Simulation summary

compound & symmetry & system & functional & result \\
\hline
HfTi3O8 & Pmmm & - & DFT-r2SCAN & longest distance from Ti to its first shell of neighbours 2.009 Å \\
Ba2 O6 Pb1 Ti1 & Amm2 & - & DFT-r2SCAN & longest distance from Ti to its first shell of neighbours 1.931 Å \\
Nb1 O8 Ti2 W1 & Immm & +1.5% uniaxial strain along [100] & DFT-r2SCAN & longest distance from Ti to its first shell of neighbours 1.995 Å; mean transverse strain -0.472 % \\
TiSi & Cmmm & -3% uniaxial strain along [001] & DFT-PBEsol & longest distance from Ti to its first shell of neighbours 2.770 Å; mean transverse strain 1.114 % \\